Simulation summary

| formula | case | theory | remark | mixing energy relative to isostructural GaS and GaSe sheets [meV/atom] |
|---|---|---|---|---|
| ordered GaSe0.125S0.875 | 2D slab | DFT-PBEsol | doubtful: the cell and its end members may not have kept one structure | 1.921 |